Simulation summary

Task: estimate the optB88-vdW//rev-vdW-DF2 result for the reaction Hf(CH3O)(MeCp)2(NH2)* → Hf(MeCp)2(NH2)* + CH3O* on Hf/N-terminated HfN(100) (remark: this method puts whole depositions too far uphill).
Answer: reaction energy (each species adsorbed separately) 0.43 eV

Q: What does RPBE//rev-vdW-DF2 give for the reaction Rh(C2H4)2(acac)* + O* → Rh(C2H4)2* + CH3C(O)2CHC(CH3)O* on Rh(100) (acac: acetylacetonate) (remark: this method puts whole depositions too far uphill)?
A: The reaction energy (each species adsorbed separately) is -0.30 eV.

Task: estimate the RPBE//rev-vdW-DF2 result for *RuO(CH2CHCHCH2) → *Ru(CH2CHCHCH2) + *O on Ru(10-15) predosed with oxygen to 8.9 atoms nm⁻² (surface cell area 1.35 nm²) (remark: this method puts whole depositions too far uphill; the layer rearranges into a higher form than its reference, and a lower one may exist; the search may have missed a lower arrangement of the layer).
Answer: reaction energy (each species adsorbed separately) -0.35 eV

Task: estimate the r2SCAN+rVV10 result for the reaction F* + H* → HF(g) (recombinative desorption) at two neighbouring top atoms (C-F and C-H) on otherwise H-covered 4H-SiC(000-1) (0.98 nm² cell) (remark: not checked against measurements).
Answer: reaction energy (to the separated products) 2.75 eV, reaction energy (to the adsorbed products, before desorption) 2.31 eV and desorption energy of the gaseous product 0.44 eV

Task: estimate the RPBE//r2SCAN+rVV10 result for the reaction Ga(CH3)3(g) → Ga(CH3)2* + CH3* (dissociative adsorption; Ga(CH3)2 goes to the N atom and CH3 to the Ga atom) at two bonded surface atoms (bare Ga and bare N) on clean GaN(10-10), with one Si atom in the nearest like top site that isn't bonded to the site (1.32 nm² cell) (remark: not checked against measurements).
Answer: reaction energy (from the separated reactants to the product) -1.24 eV

Task: estimate the rev-vdW-DF2 on r2SCAN+rVV10 geometries result for the reaction Sn-O + H2 → Sn-H + H-O of one molecule with one Sn-O bond in a-SnO2 (representative scissile bond of 2.03 Å, attacked Sn center 6-fold coordinated by O, departing O 3-fold by Sn, angled 107° and 127° from that bond) (remark: the same calculation in r2SCAN+rVV10 missed its lab check on reaction energies; a learned potential made the glass; other bonds change too; the search is unsure in glasses with a metal; reducing the cations instead may be far more favourable; the attacked bond doesn't fully break).
Answer: reaction energy (from the free gas and the empty glass, negative if favourable) 1.04 eV

Q: What does r2SCAN+rVV10 give for the reaction SiH2Cl2(g) → SiH2Cl* + Cl* (dissociative adsorption; SiH2Cl goes to the N atom and Cl to the Al atom) at two bonded surface atoms (bare Al and bare N) on bare AlN(10-10) (1.23 nm² supercell) (remark: not checked against measurements; the path is probably at a poor site)?
A: The reaction energy (from the separated reactants to the product) is -3.59 eV.

Q: What does RPBE//rev-vdW-DF2 give for the reaction SiH2I2* → SiH2I* + I* on Si-terminated MnP-type RhSi(011) (axes b < a < c) precovered with 4.4 CH2CHCH2 per nm² (surface cell area 1.58 nm²) (remark: not checked against measurements; the layer rearranges into a higher form than its reference, and a lower one may exist)?
A: The reaction energy (each species adsorbed separately) is 1.29 eV.

Q: What does ωB97M-V//r2SCAN+rVV10 give for the ligand transfer F* + TiCl4 → Cl* + TiFCl3, which hands Cl to a top Ga atom (originally bonded to 3 N and 3 F) on GaN(0001) with F:Ga(top) = 3:4 (1.40 nm² surface cell) (remark: not checked against measurements; the polar slab has an unscreened field)?
A: The reaction energy (from the separated reactants to the separated products, in the surface's lowest form found) is -0.71 eV.

Task: estimate the RPBE//rev-vdW-DF2 result for the elementary step CH3CH(CH2)CH3* + * → CH3C(CH2)CH3* + H* on NiAl(100) with Al termination (remark: not checked against measurements).
Answer: reaction energy (each species adsorbed separately) -0.08 eV

Q: What does RPBE//rev-vdW-DF2 give for the reaction Si2H6* → 2 SiH3* on Si-terminated CoSi2(111) precovered with 1.3 iPr-amd per nm² (1.49 nm² cell, iPr-amd: N,N'-diisopropylacetamidinate) (remark: not checked against measurements)?
A: The reaction energy (each species adsorbed separately) is -0.41 eV.

Task: estimate the RPBE//r2SCAN+rVV10 result for the etch step F(g) → F (on its neighbour Si), with the surface's Si-Si parted (the first reaction of F• near the Si-Si back bond of (*Ge)(*Si)SiF2; once the site has reacted with 1 F2; Ge in place of one of the site's Si neighbours) on Si(100)-(2×1):F with one F on each dimer atom (1.18 nm² surface cell) (remark: not checked against measurements).
Answer: reaction energy (from the separated reactants to the product) -2.81 eV

Task: estimate the RPBE//rev-vdW-DF2 result for the reaction AlH(CH3)2* → AlH(CH3)* + CH3* on Al-terminated θ-CuAl2(001) precovered with 3.8 (Cp) per nm² (surface cell area 1.83 nm²) (remark: this method puts whole depositions too far uphill; the surface itself rearranges; an adsorbed state may be short-lived; the search may have missed a lower arrangement of the layer).
Answer: reaction energy (each species adsorbed separately) 1.49 eV

Task: estimate the RPBE//r2SCAN+rVV10 result for the ligand transfer F* + TiCl4 → Cl* + TiFCl3, which hands Cl to a top Ga atom (originally bonded to 3 F and 2 O; already with 1 Cl in place of as many F) on fluorinated beta-Ga2O3(010), 11.6 F/nm² (1.37 nm² surface cell) (remark: not checked against measurements; the ligand ends on another atom; the surface is metastable, as it has a lower form).
Answer: reaction energy (from the most strongly bound state found to the separated products) -0.20 eV

Q: What does optB88-vdW//rev-vdW-DF2 give for the reaction Mo((CH3)3CN)2(N(CH3)2)2* → Mo((CH3)3CN)2(N(CH3)2)* + N(CH3)2* on Mo/Si-terminated tetragonal MoSi2(110) (remark: this method puts whole depositions too far uphill)?
A: The reaction energy (each species adsorbed separately) is -0.99 eV.

Task: estimate the optB88-vdW//rev-vdW-DF2 result for the elementary step CH3C* + * → CH2C* + H* on Ni2Al3(10-11) with Al termination (remark: not checked against measurements).
Answer: reaction energy (each species adsorbed separately) 0.25 eV